Relaxed structures from a DFT study of Sc at the Σ13 (510)[001] symmetric tilt grain boundary in bcc Mo

They can include metastable forms and reference structures, such as a clean host or a free molecule. Learned potentials proposed many of the starting structures, and made any amorphous part.

A bicrystal and its third vector (Mo125Sc), relaxed in r2SCAN:
126
Lattice="4.7262 8.0329 0.0015 -4.7262 8.0329 -0.0016 0.0086 0 26.486" pbc="T T T"
Mo -3.15 6.822 -0.001
Mo 0.001 6.821 0
Mo 3.15 6.821 0.002
Mo -3.15 9.974 -0.001
Mo 0.001 9.974 0
Mo 3.151 9.974 0
Mo 0.001 3.778 1.271
Mo -1.573 11.811 1.271
Mo 1.577 11.811 1.272
Mo 0.001 0.577 1.608
Mo -1.574 8.61 1.608
Mo 1.577 8.613 1.609
Mo -1.574 5.629 2.197
Mo 1.577 5.63 2.199
Mo 0.002 13.662 2.199
Mo -3.149 10.495 2.976
Mo 0.002 10.495 2.982
Mo 3.152 10.495 2.982
Mo -3.149 7.414 3.461
Mo 0.002 7.413 3.461
Mo 3.152 7.413 3.462
Mo 0.001 4.351 4.18
Mo -1.573 12.384 4.18
Mo 1.577 12.383 4.176
Mo 0.001 1.228 4.741
Mo -1.573 9.261 4.741
Mo 1.577 9.264 4.746
Mo -1.574 6.185 5.334
Mo 1.577 6.188 5.338
Mo 0.002 14.218 5.336
Mo -1.574 3.091 6
Mo 1.577 3.091 5.989
Mo 0.001 11.124 6.001
Mo -3.149 8.039 6.602
Mo 0.001 8.037 6.602
Mo 3.153 8.037 6.602
Mo 0.001 4.956 7.217
Mo -1.573 12.989 7.217
Mo 1.577 12.989 7.214
Mo 0.002 1.853 7.85
Mo -1.574 9.885 7.849
Mo 1.577 9.89 7.872
Mo -1.574 6.808 8.458
Mo 1.577 6.816 8.473
Mo 0.002 14.841 8.46
Mo -1.572 3.696 9.045
Mo 1.577 3.695 9.013
Mo 0 11.729 9.046
Mo 0.006 8.661 9.739
Mo 3.15 8.661 9.739
Mo -3.148 8.651 9.751
Mo -3.15 5.568 10.243
Mo -0.001 5.595 10.245
Mo 3.154 5.596 10.246
Mo -0.019 2.439 10.925
Mo -1.556 10.471 10.922
Mo 1.575 10.438 11.012
Mo -1.542 7.44 11.587
Mo 1.58 7.474 11.637
Mo -0.024 15.473 11.59
Mo 1.574 4.277 11.929
Mo -1.58 4.242 11.976
Mo -0.002 12.274 11.978
Mo -3.141 6.127 13.242
Mo 0.009 6.079 13.243
Mo 3.161 6.079 13.245
Mo 0.018 9.228 13.242
Mo 3.151 9.228 13.244
Sc -3.142 9.392 13.242
Mo -1.555 4.241 14.507
Mo 0.023 12.275 14.508
Mo 1.595 4.277 14.557
Mo 1.59 7.474 14.849
Mo -1.533 7.44 14.895
Mo -0.015 15.473 14.898
Mo 1.595 10.438 15.474
Mo -0.001 2.439 15.564
Mo -1.537 10.472 15.561
Mo -3.133 5.568 16.241
Mo 0.015 5.596 16.242
Mo 3.171 5.595 16.243
Mo -3.134 8.651 16.732
Mo 0.02 8.661 16.747
Mo 3.164 8.661 16.748
Mo -1.556 3.696 17.439
Mo 0.016 11.729 17.44
Mo 1.593 3.695 17.474
Mo -1.559 6.808 18.025
Mo 1.592 6.816 18.014
Mo 0.017 14.841 18.027
Mo 0.018 1.852 18.638
Mo -1.558 9.885 18.637
Mo 1.593 9.891 18.614
Mo 0.016 4.956 19.27
Mo -1.557 12.989 19.269
Mo 1.593 12.989 19.272
Mo -3.134 8.039 19.881
Mo 0.017 8.037 19.884
Mo 3.168 8.037 19.885
Mo -1.558 3.091 20.484
Mo 1.593 3.091 20.498
Mo 0.017 11.124 20.485
Mo -1.558 6.185 21.149
Mo 1.593 6.188 21.148
Mo 0.017 14.218 21.15
Mo 0.017 1.228 21.746
Mo -1.558 9.261 21.745
Mo 1.593 9.264 21.741
Mo 0.017 4.351 22.307
Mo -1.558 12.384 22.307
Mo 1.593 12.383 22.31
Mo -3.134 7.414 23.023
Mo 0.017 7.413 23.026
Mo 3.168 7.413 23.027
Mo -3.134 10.495 23.507
Mo 0.017 10.495 23.505
Mo 3.168 10.495 23.505
Mo -1.558 5.629 24.286
Mo 1.592 5.63 24.287
Mo 0.017 13.662 24.288
Mo 0.017 0.577 24.878
Mo -1.558 8.61 24.878
Mo 1.593 8.613 24.878
Mo 0.016 3.778 25.215
Mo -1.558 11.811 25.215
Mo 1.592 11.811 25.215

A bicrystal and its third vector (Mo41Sc), relaxed in r2SCAN:
42
Lattice="3.1508 0 0.0032 -1.5754 8.0329 -0.0017 0.027 -0.0004 26.6267" pbc="T T T"
Mo 1.576 1.941 0.001
Mo 0.002 6.819 -0.002
Mo 0.006 3.776 1.273
Mo 0.003 0.576 1.61
Mo 1.579 5.628 2.201
Mo 1.579 2.463 2.983
Mo 0.003 7.415 3.46
Mo 0.003 4.353 4.181
Mo 0.003 1.227 4.739
Mo 1.578 6.184 5.339
Mo 1.578 3.094 5.999
Mo 1.579 0.005 6.606
Mo 0.002 4.961 7.225
Mo 0.002 1.853 7.838
Mo 1.579 6.81 8.463
Mo 1.576 3.702 9.046
Mo 1.581 0.621 9.75
Mo 0.001 5.592 10.275
Mo -0.001 2.452 10.883
Mo 1.589 7.416 11.592
Mo 1.562 4.251 12.018
Sc 1.603 1.335 13.314
Mo 0.027 6.126 13.314
Mo 1.644 4.251 14.61
Mo 1.615 7.416 15.035
Mo 0.055 2.452 15.745
Mo 0.053 5.591 16.353
Mo 1.623 0.621 16.878
Mo 1.628 3.702 17.581
Mo 1.626 6.81 18.165
Mo 0.052 1.853 18.791
Mo 0.051 4.961 19.403
Mo 1.626 0.005 20.022
Mo 1.627 3.094 20.629
Mo 1.627 6.184 21.289
Mo 0.051 1.227 21.889
Mo 0.051 4.354 22.447
Mo 0.051 7.415 23.168
Mo 1.626 2.464 23.646
Mo 1.625 5.628 24.428
Mo 0.052 0.577 25.019
Mo 0.048 3.775 25.355
